## Cd4SnSiO8 [F-43m]
optB86b-vdW results
remark: doubtful
hole effective mass mh* harmonically averaged over directions: 1.345 mₑ